Relaxed structures from a DFT study of SiH4 adsorbed on Si-terminated PtSi(011) (axes b < a < c) precovered with 15.8 Si per nm²

They can include metastable forms and reference structures, such as a clean host or a free molecule. Learned potentials proposed many of the starting structures, and made any amorphous part.

A slab (H4Pt48Si74), relaxed in rev-vdW-DF2 with the first 48 atoms held:
126
Lattice="13.2958 0 0 -5.9615 11.8844 0 0 0 27.5" pbc="T T F"
Si 6.135 1.099 6
Si 12.101 1.52 6
Si 1.321 4.07 6
Si 7.286 4.491 6
Si -3.494 7.041 6
Si 2.472 7.462 6
Si 4.988 10.012 6
Si -2.342 10.433 6
Pt 3.877 0.831 6.859
Pt 8.06 2.352 6.859
Pt -0.938 3.802 6.859
Pt 3.245 5.323 6.859
Pt 7.544 6.773 6.859
Pt -1.569 8.294 6.859
Pt 2.729 9.744 6.859
Pt 6.912 11.265 6.859
Pt 10.164 0.376 7.21
Pt 1.167 1.826 7.21
Pt 5.35 3.347 7.21
Pt 9.648 4.797 7.21
Pt 0.535 6.318 7.21
Pt 4.834 7.768 7.21
Pt -4.279 9.289 7.21
Pt 0.019 10.739 7.21
Si 7.906 0.108 8.069
Si 10.422 2.658 8.069
Si 3.091 3.079 8.069
Si 5.607 5.629 8.069
Si -1.723 6.051 8.069
Si 0.793 8.601 8.069
Si 6.758 9.022 8.069
Si -4.021 11.572 8.069
Si 4.608 0.151 9.099
Si 7.124 2.701 9.099
Si -0.206 3.122 9.099
Si 2.31 5.672 9.099
Si 8.275 6.093 9.099
Si -2.505 8.643 9.099
Si 3.461 9.065 9.099
Si 5.977 11.615 9.099
Pt 0.567 0.984 9.958
Pt 4.866 2.433 9.958
Pt 9.049 3.955 9.958
Pt 0.051 5.405 9.958
Pt 4.234 6.926 9.958
Pt 8.533 8.376 9.958
Pt -0.58 9.897 9.958
Pt 3.719 11.347 9.958
Pt 6.952 0.45 10.278
Pt 11.158 1.958 10.277
Pt 2.111 3.392 10.283
Pt 6.35 4.929 10.301
Pt -2.694 6.369 10.292
Pt 1.511 7.902 10.317
Pt -3.316 10.868 10.3
Pt 5.829 9.365 10.378
Si 2.903 1.282 11.11
Si 8.895 1.697 11.112
Si -1.915 4.25 11.116
Si 4.076 4.642 11.056
Si -0.755 7.64 11.123
Si 1.766 10.206 11.111
Si 6.58 7.212 11.157
Si 7.732 10.633 11.259
Si -0.369 1.255 12.22
Si 0.74 4.671 12.207
Si 3.298 7.176 12.217
Si 9.263 7.605 12.198
Si -1.556 10.238 12.186
Si 4.435 10.532 12.208
Si 5.609 1.803 12.272
Si 8.052 4.276 12.268
Pt 10.63 0.916 12.952
Pt -3.887 9.859 13.028
Pt 0.431 11.508 13.022
Pt 1.547 2.567 13.074
Pt 10.072 5.518 13.129
Pt 0.98 6.903 13.074
Pt 5.224 8.43 13.191
Pt 3.588 0.475 13.268
Pt -1.178 3.438 13.297
Pt 3.156 4.933 13.262
Pt -1.68 8.03 13.332
Pt 2.488 9.344 13.269
Pt 8.052 2.014 13.352
Pt 7.329 6.424 13.372
Pt 6.763 10.978 13.652
Pt 5.988 3.799 13.763
Si 3.814 2.751 14.191
Si 9.904 3.27 14.239
Si -0.96 5.778 14.178
Si 4.993 6.111 14.233
Si 7.587 8.731 14.236
Si 0.208 9.329 14.165
Si 2.727 11.655 14.167
Si 1.327 0.471 14.391
Si 5.596 0.011 15.316
Si 11.201 0.271 15.38
Si -3.386 9.452 15.504
Si 1.032 2.749 15.606
Si 1.134 6.47 15.569
Si 4.41 8.423 15.578
Si 11.978 2.478 15.691
Si 10.169 5.522 15.696
Si 2.713 4.777 15.794
Si 8.071 6.58 15.799
Si 2.064 8.69 15.794
Si -2.695 11.652 15.765
Si 6.074 2.436 15.867
Si -1.451 8.272 15.937
Si 8.368 1.893 16.001
Si 6.132 10.015 16.037
Si 6.388 4.968 16.061
Si 3.156 11.569 16.496
Si 3.755 2.738 16.605
Si 4.486 6.285 16.646
Si 0.195 9.91 16.619
Si -0.984 6.088 16.741
Si 10.061 3.412 16.773
Si 8.042 8.74 16.763
Si 2.043 1.202 17.221
H 6.386 1.141 18.53
H -1.578 11.723 18.996
Si 5.631 0.404 19.588
H 0.518 11.186 20.122
H 5.274 1.352 20.682

A slab (H4Pt48Si74), relaxed in rev-vdW-DF2 with the first 48 atoms held:
126
Lattice="13.2958 0 0 -5.9615 11.8844 0 0 0 27.5" pbc="T T F"
Si 6.135 1.099 6
Si 12.101 1.52 6
Si 1.321 4.07 6
Si 7.286 4.491 6
Si -3.494 7.041 6
Si 2.472 7.462 6
Si 4.988 10.012 6
Si -2.342 10.433 6
Pt 3.877 0.831 6.859
Pt 8.06 2.352 6.859
Pt -0.938 3.802 6.859
Pt 3.245 5.323 6.859
Pt 7.544 6.773 6.859
Pt -1.569 8.294 6.859
Pt 2.729 9.744 6.859
Pt 6.912 11.265 6.859
Pt 10.164 0.376 7.21
Pt 1.167 1.826 7.21
Pt 5.35 3.347 7.21
Pt 9.648 4.797 7.21
Pt 0.535 6.318 7.21
Pt 4.834 7.768 7.21
Pt -4.279 9.289 7.21
Pt 0.019 10.739 7.21
Si 7.906 0.108 8.069
Si 10.422 2.658 8.069
Si 3.091 3.079 8.069
Si 5.607 5.629 8.069
Si -1.723 6.051 8.069
Si 0.793 8.601 8.069
Si 6.758 9.022 8.069
Si -4.021 11.572 8.069
Si 4.608 0.151 9.099
Si 7.124 2.701 9.099
Si -0.206 3.122 9.099
Si 2.31 5.672 9.099
Si 8.275 6.093 9.099
Si -2.505 8.643 9.099
Si 3.461 9.065 9.099
Si 5.977 11.615 9.099
Pt 0.567 0.984 9.958
Pt 4.866 2.433 9.958
Pt 9.049 3.955 9.958
Pt 0.051 5.405 9.958
Pt 4.234 6.926 9.958
Pt 8.533 8.376 9.958
Pt -0.58 9.897 9.958
Pt 3.719 11.347 9.958
Pt 6.953 0.45 10.278
Pt 11.158 1.958 10.277
Pt 2.111 3.392 10.283
Pt 6.351 4.929 10.3
Pt -2.694 6.37 10.292
Pt 1.511 7.902 10.316
Pt -3.316 10.868 10.3
Pt 5.829 9.365 10.378
Si 2.902 1.281 11.109
Si 8.895 1.698 11.113
Si -1.915 4.25 11.115
Si 4.077 4.642 11.055
Si -0.755 7.641 11.124
Si 1.767 10.205 11.112
Si 6.58 7.212 11.156
Si 7.731 10.633 11.259
Si -0.368 1.255 12.222
Si 0.74 4.669 12.207
Si 3.298 7.176 12.217
Si 9.262 7.605 12.197
Si -1.556 10.238 12.185
Si 4.435 10.531 12.209
Si 5.609 1.803 12.272
Si 8.052 4.274 12.269
Pt 10.63 0.916 12.953
Pt -3.888 9.859 13.027
Pt 0.431 11.507 13.019
Pt 1.548 2.568 13.079
Pt 10.071 5.518 13.128
Pt 0.979 6.903 13.068
Pt 5.222 8.429 13.192
Pt 3.587 0.474 13.266
Pt -1.178 3.437 13.295
Pt 3.156 4.933 13.26
Pt -1.682 8.032 13.332
Pt 2.487 9.344 13.274
Pt 8.053 2.011 13.354
Pt 7.327 6.423 13.371
Pt 6.763 10.978 13.653
Pt 5.992 3.797 13.768
Si 3.816 2.751 14.188
Si 9.905 3.27 14.239
Si -0.96 5.778 14.173
Si 4.993 6.108 14.232
Si 7.586 8.73 14.235
Si 0.206 9.331 14.169
Si 2.728 11.654 14.171
Si 1.327 0.471 14.394
Si 5.593 0.01 15.312
Si 11.206 0.274 15.38
Si -3.384 9.451 15.502
Si 1.038 2.747 15.619
Si 1.137 6.474 15.557
Si 4.407 8.425 15.58
Si 11.983 2.482 15.69
Si 10.165 5.524 15.692
Si 2.713 4.777 15.788
Si 8.068 6.58 15.799
Si 2.062 8.694 15.8
Si -2.697 11.653 15.766
Si 6.079 2.428 15.866
Si -1.449 8.272 15.938
Si 8.373 1.891 16.008
Si 6.131 10.016 16.036
Si 6.389 4.966 16.062
Si 3.162 11.567 16.498
Si 3.762 2.74 16.604
Si 4.486 6.284 16.642
Si 0.192 9.918 16.628
Si -0.984 6.082 16.731
Si 10.065 3.414 16.772
Si 8.042 8.74 16.76
Si 2.058 1.208 17.235
H 1.822 7.225 18.634
H 1.825 4.789 18.695
Si 1.803 6.028 19.528
H 0.565 6.05 20.357
H 3.006 6.054 20.408

A slab (H4Pt48Si74), relaxed in rev-vdW-DF2 with the first 48 atoms held:
126
Lattice="13.2958 0 0 -5.9615 11.8844 0 0 0 27.5" pbc="T T F"
Si 6.135 1.099 6
Si 12.101 1.52 6
Si 1.321 4.07 6
Si 7.286 4.491 6
Si -3.494 7.041 6
Si 2.472 7.462 6
Si 4.988 10.012 6
Si -2.342 10.433 6
Pt 3.877 0.831 6.859
Pt 8.06 2.352 6.859
Pt -0.938 3.802 6.859
Pt 3.245 5.323 6.859
Pt 7.544 6.773 6.859
Pt -1.569 8.294 6.859
Pt 2.729 9.744 6.859
Pt 6.912 11.265 6.859
Pt 10.164 0.376 7.21
Pt 1.167 1.826 7.21
Pt 5.35 3.347 7.21
Pt 9.648 4.797 7.21
Pt 0.535 6.318 7.21
Pt 4.834 7.768 7.21
Pt -4.279 9.289 7.21
Pt 0.019 10.739 7.21
Si 7.906 0.108 8.069
Si 10.422 2.658 8.069
Si 3.091 3.079 8.069
Si 5.607 5.629 8.069
Si -1.723 6.051 8.069
Si 0.793 8.601 8.069
Si 6.758 9.022 8.069
Si -4.021 11.572 8.069
Si 4.608 0.151 9.099
Si 7.124 2.701 9.099
Si -0.206 3.122 9.099
Si 2.31 5.672 9.099
Si 8.275 6.093 9.099
Si -2.505 8.643 9.099
Si 3.461 9.065 9.099
Si 5.977 11.615 9.099
Pt 0.567 0.984 9.958
Pt 4.866 2.433 9.958
Pt 9.049 3.955 9.958
Pt 0.051 5.405 9.958
Pt 4.234 6.926 9.958
Pt 8.533 8.376 9.958
Pt -0.58 9.897 9.958
Pt 3.719 11.347 9.958
Pt 6.952 0.45 10.279
Pt 11.157 1.958 10.278
Pt 2.111 3.393 10.282
Pt 6.35 4.929 10.301
Pt -2.694 6.369 10.291
Pt 1.511 7.902 10.316
Pt -3.316 10.868 10.3
Pt 5.83 9.365 10.379
Si 2.903 1.282 11.109
Si 8.895 1.698 11.114
Si -1.915 4.25 11.116
Si 4.077 4.642 11.056
Si -0.755 7.64 11.122
Si 1.767 10.205 11.11
Si 6.58 7.212 11.157
Si 7.732 10.633 11.26
Si -0.37 1.255 12.219
Si 0.741 4.671 12.206
Si 3.3 7.175 12.218
Si 9.262 7.604 12.197
Si -1.556 10.238 12.186
Si 4.437 10.531 12.208
Si 5.608 1.803 12.274
Si 8.05 4.274 12.27
Pt 10.63 0.916 12.953
Pt -3.887 9.858 13.029
Pt 0.43 11.507 13.021
Pt 1.547 2.568 13.072
Pt 10.072 5.517 13.128
Pt 0.981 6.903 13.073
Pt 5.225 8.428 13.193
Pt 3.586 0.474 13.267
Pt -1.177 3.439 13.296
Pt 3.158 4.932 13.263
Pt -1.681 8.03 13.331
Pt 2.491 9.343 13.268
Pt 8.052 2.011 13.355
Pt 7.329 6.421 13.371
Pt 6.763 10.978 13.654
Pt 5.99 3.795 13.774
Si 3.814 2.75 14.193
Si 9.904 3.27 14.239
Si -0.96 5.779 14.179
Si 4.995 6.108 14.235
Si 7.587 8.729 14.236
Si 0.209 9.326 14.161
Si 2.727 11.653 14.17
Si 1.325 0.473 14.39
Si 5.595 0.009 15.315
Si 11.202 0.27 15.38
Si -3.384 9.45 15.503
Si 1.028 2.756 15.601
Si 1.133 6.469 15.569
Si 4.413 8.423 15.58
Si 11.976 2.478 15.691
Si 10.169 5.523 15.696
Si 2.714 4.778 15.795
Si 8.07 6.578 15.799
Si 2.066 8.688 15.79
Si -2.696 11.651 15.759
Si 6.071 2.427 15.875
Si -1.447 8.275 15.935
Si 8.367 1.891 16.007
Si 6.134 10.016 16.039
Si 6.389 4.966 16.067
Si 3.158 11.566 16.498
Si 3.749 2.734 16.609
Si 4.486 6.285 16.647
Si 0.202 9.912 16.616
Si -0.984 6.092 16.743
Si 10.061 3.413 16.772
Si 8.044 8.738 16.762
Si 2.03 1.199 17.207
H -2.551 9.965 18.685
H 4.697 0.137 18.925
Si -1.829 10.845 19.652
H -0.721 10.078 20.288
H -2.784 11.318 20.694

A slab (H4Pt48Si74), relaxed in rev-vdW-DF2 with the first 48 atoms held:
126
Lattice="13.2958 0 0 -5.9615 11.8844 0 0 0 27.5" pbc="T T F"
Si 6.135 1.099 6
Si 12.101 1.52 6
Si 1.321 4.07 6
Si 7.286 4.491 6
Si -3.494 7.041 6
Si 2.472 7.462 6
Si 4.988 10.012 6
Si -2.342 10.433 6
Pt 3.877 0.831 6.859
Pt 8.06 2.352 6.859
Pt -0.938 3.802 6.859
Pt 3.245 5.323 6.859
Pt 7.544 6.773 6.859
Pt -1.569 8.294 6.859
Pt 2.729 9.744 6.859
Pt 6.912 11.265 6.859
Pt 10.164 0.376 7.21
Pt 1.167 1.826 7.21
Pt 5.35 3.347 7.21
Pt 9.648 4.797 7.21
Pt 0.535 6.318 7.21
Pt 4.834 7.768 7.21
Pt -4.279 9.289 7.21
Pt 0.019 10.739 7.21
Si 7.906 0.108 8.069
Si 10.422 2.658 8.069
Si 3.091 3.079 8.069
Si 5.607 5.629 8.069
Si -1.723 6.051 8.069
Si 0.793 8.601 8.069
Si 6.758 9.022 8.069
Si -4.021 11.572 8.069
Si 4.608 0.151 9.099
Si 7.124 2.701 9.099
Si -0.206 3.122 9.099
Si 2.31 5.672 9.099
Si 8.275 6.093 9.099
Si -2.505 8.643 9.099
Si 3.461 9.065 9.099
Si 5.977 11.615 9.099
Pt 0.567 0.984 9.958
Pt 4.866 2.433 9.958
Pt 9.049 3.955 9.958
Pt 0.051 5.405 9.958
Pt 4.234 6.926 9.958
Pt 8.533 8.376 9.958
Pt -0.58 9.897 9.958
Pt 3.719 11.347 9.958
Pt 6.953 0.449 10.279
Pt 11.158 1.958 10.278
Pt 2.111 3.392 10.283
Pt 6.351 4.929 10.3
Pt -2.694 6.369 10.291
Pt 1.511 7.902 10.318
Pt -3.316 10.869 10.3
Pt 5.829 9.365 10.376
Si 2.902 1.282 11.109
Si 8.895 1.698 11.113
Si -1.915 4.25 11.116
Si 4.077 4.642 11.055
Si -0.755 7.641 11.121
Si 1.767 10.204 11.114
Si 6.58 7.212 11.156
Si 7.731 10.633 11.258
Si -0.37 1.257 12.22
Si 0.74 4.672 12.208
Si 3.297 7.176 12.217
Si 9.263 7.606 12.197
Si -1.556 10.239 12.185
Si 4.435 10.533 12.209
Si 5.609 1.803 12.273
Si 8.048 4.274 12.269
Pt 10.629 0.918 12.954
Pt -3.888 9.86 13.028
Pt 0.431 11.507 13.02
Pt 1.547 2.568 13.075
Pt 10.069 5.518 13.127
Pt 0.981 6.904 13.076
Pt 5.224 8.429 13.185
Pt 3.587 0.476 13.266
Pt -1.178 3.44 13.298
Pt 3.156 4.932 13.261
Pt -1.682 8.033 13.327
Pt 2.49 9.344 13.277
Pt 8.051 2.012 13.354
Pt 7.327 6.422 13.372
Pt 6.762 10.978 13.649
Pt 5.988 3.795 13.774
Si 3.813 2.751 14.194
Si 9.903 3.27 14.24
Si -0.963 5.781 14.175
Si 4.993 6.11 14.23
Si 7.585 8.731 14.234
Si 0.208 9.329 14.17
Si 2.727 11.655 14.171
Si 1.325 0.473 14.391
Si 5.595 0.013 15.312
Si 11.202 0.273 15.381
Si -3.391 9.456 15.502
Si 1.03 2.749 15.607
Si 1.129 6.473 15.57
Si 4.401 8.427 15.57
Si 11.977 2.48 15.692
Si 10.163 5.522 15.693
Si 2.71 4.78 15.788
Si 8.066 6.58 15.8
Si 2.056 8.695 15.81
Si -2.695 11.654 15.761
Si 6.071 2.431 15.875
Si -1.454 8.282 15.931
Si 8.367 1.892 16.008
Si 6.127 10.014 16.032
Si 6.383 4.969 16.066
Si 3.158 11.568 16.499
Si 3.748 2.739 16.611
Si 4.479 6.289 16.639
Si 0.186 9.923 16.631
Si -0.996 6.101 16.734
Si 10.061 3.413 16.774
Si 8.038 8.741 16.761
Si 2.038 1.195 17.22
H 0.553 3.656 18.703
H 2.052 5.575 18.724
Si 1.234 4.657 19.574
H 0.218 5.45 20.321
H 2.135 3.953 20.531

A slab (H4Pt48Si74), relaxed in rev-vdW-DF2 with the first 48 atoms held:
126
Lattice="13.2958 0 0 -5.9615 11.8844 0 0 0 27.5" pbc="T T F"
Si 6.135 1.099 6
Si 12.101 1.52 6
Si 1.321 4.07 6
Si 7.286 4.491 6
Si -3.494 7.041 6
Si 2.472 7.462 6
Si 4.988 10.012 6
Si -2.342 10.433 6
Pt 3.877 0.831 6.859
Pt 8.06 2.352 6.859
Pt -0.938 3.802 6.859
Pt 3.245 5.323 6.859
Pt 7.544 6.773 6.859
Pt -1.569 8.294 6.859
Pt 2.729 9.744 6.859
Pt 6.912 11.265 6.859
Pt 10.164 0.376 7.21
Pt 1.167 1.826 7.21
Pt 5.35 3.347 7.21
Pt 9.648 4.797 7.21
Pt 0.535 6.318 7.21
Pt 4.834 7.768 7.21
Pt -4.279 9.289 7.21
Pt 0.019 10.739 7.21
Si 7.906 0.108 8.069
Si 10.422 2.658 8.069
Si 3.091 3.079 8.069
Si 5.607 5.629 8.069
Si -1.723 6.051 8.069
Si 0.793 8.601 8.069
Si 6.758 9.022 8.069
Si -4.021 11.572 8.069
Si 4.608 0.151 9.099
Si 7.124 2.701 9.099
Si -0.206 3.122 9.099
Si 2.31 5.672 9.099
Si 8.275 6.093 9.099
Si -2.505 8.643 9.099
Si 3.461 9.065 9.099
Si 5.977 11.615 9.099
Pt 0.567 0.984 9.958
Pt 4.866 2.433 9.958
Pt 9.049 3.955 9.958
Pt 0.051 5.405 9.958
Pt 4.234 6.926 9.958
Pt 8.533 8.376 9.958
Pt -0.58 9.897 9.958
Pt 3.719 11.347 9.958
Pt 6.953 0.449 10.279
Pt 11.158 1.958 10.278
Pt 2.11 3.392 10.283
Pt 6.351 4.929 10.301
Pt -2.694 6.369 10.291
Pt 1.511 7.902 10.318
Pt -3.316 10.869 10.3
Pt 5.829 9.365 10.376
Si 2.903 1.282 11.108
Si 8.895 1.698 11.114
Si -1.915 4.25 11.116
Si 4.077 4.642 11.055
Si -0.755 7.641 11.121
Si 1.767 10.204 11.115
Si 6.579 7.212 11.156
Si 7.731 10.633 11.258
Si -0.371 1.257 12.22
Si 0.74 4.672 12.208
Si 3.296 7.176 12.217
Si 9.262 7.605 12.197
Si -1.556 10.239 12.185
Si 4.435 10.533 12.209
Si 5.609 1.803 12.273
Si 8.048 4.275 12.269
Pt 10.629 0.918 12.954
Pt -3.889 9.86 13.028
Pt 0.431 11.507 13.02
Pt 1.546 2.567 13.075
Pt 10.069 5.518 13.127
Pt 0.981 6.904 13.076
Pt 5.224 8.428 13.185
Pt 3.587 0.475 13.265
Pt -1.178 3.44 13.298
Pt 3.156 4.931 13.261
Pt -1.681 8.033 13.327
Pt 2.489 9.344 13.277
Pt 8.051 2.013 13.355
Pt 7.327 6.422 13.373
Pt 6.761 10.978 13.649
Pt 5.987 3.796 13.772
Si 3.812 2.75 14.193
Si 9.903 3.27 14.24
Si -0.963 5.781 14.175
Si 4.992 6.11 14.231
Si 7.584 8.73 14.234
Si 0.207 9.329 14.17
Si 2.727 11.656 14.171
Si 1.325 0.471 14.39
Si 5.594 0.013 15.311
Si 11.202 0.274 15.381
Si -3.393 9.456 15.502
Si 1.032 2.748 15.608
Si 1.128 6.472 15.571
Si 4.4 8.426 15.57
Si 11.978 2.481 15.692
Si 10.163 5.523 15.693
Si 2.709 4.779 15.788
Si 8.066 6.581 15.801
Si 2.055 8.694 15.81
Si -2.695 11.653 15.761
Si 6.071 2.431 15.873
Si -1.455 8.282 15.93
Si 8.368 1.895 16.008
Si 6.125 10.014 16.031
Si 6.383 4.97 16.064
Si 3.158 11.571 16.499
Si 3.748 2.737 16.61
Si 4.477 6.288 16.64
Si 0.185 9.923 16.63
Si -0.995 6.101 16.734
Si 10.063 3.416 16.775
Si 8.036 8.742 16.762
Si 2.038 1.193 17.221
H 0.415 3.591 18.737
H 2.025 5.418 18.706
Si 1.159 4.57 19.581
H 0.196 5.439 20.315
H 2.022 3.836 20.551
